First-principles data

- o-hafnium oxide (space group Pca2₁, #29), La atom occupying a Hf lattice site adjacent to an interstitial H atom, charge +1, spin 1/2, about C1 symmetry, nucleus: O with 3 Hf at 2.03 to 2.15 Å, 4.54 Å from the atom with the most spin: PBEsol on HSE06 geometries (remark: a lower, rearranged state exists; the electron may be partly the host's own) ¹⁷O isotropic hyperfine coupling constant -2.48 MHz, electron–nuclear dipolar coupling constant T for ¹⁷O (A∥ = A_iso + 2T) -6.68 MHz, ¹⁷O quadrupolar coupling constant C_Q 1.05 MHz, net unpaired spin inside the atomic Voronoi polyhedron 0.042 electrons
- sapphire (alumina), C atom occupying an Al lattice site adjacent to a Cl atom occupying an O lattice site, charge +1, spin 1/2, about C1 symmetry, nucleus: O with 1 C at 1.40 Å and 3 Al at 1.95 to 2.18 Å, 1.4 Å from the atom with the most spin: HSE06 ¹⁷O isotropic hyperfine coupling constant -24.5 MHz, electron–nuclear dipolar coupling constant T for ¹⁷O (A∥ = A_iso + 2T) -9.92 MHz, ¹⁷O quadrupolar coupling constant C_Q -9.21 MHz, quadrupole asymmetry parameter 0.23, net unpaired spin inside the atomic Voronoi polyhedron 0.049 electrons, N_s↑ − N_s↓ in the atom's PAW sphere 0.003 electrons